Calculated properties

| Crystal | Space group | System | Method | Result |
|---|---|---|---|---|
| Sc8MgRu12Sn3 | I4/mmm | (105) surface plane | r²SCAN | surface energy 2.1 J/m2 |
| Cs3NaW2O6S2 | P-3m1 | - | r²SCAN | volume 24 Å³/atom |
| Y3O | R-3c | (11-23) surface plane | r²SCAN | surface energy 0.9 J/m2 |
| Na2GaAlSn4 | P21 | (100) surface | r²SCAN | surface energy 0.6 J/m2 |
| ZnNi2SeO6 | Cm | - | r2SCAN+U | density 5.39 g/cm³ |
| NaCuO2 | Pnnm | - | r²SCAN | shear modulus 39 GPa; Young's modulus 99 GPa |
| double perovskite Pr2CoTiO6 | - | - | r2SCAN+U | bulk modulus 171 GPa |
| TlCu4TeSe2 | P4/mmm | (001) surface plane | r²SCAN | work function 3.5 eV |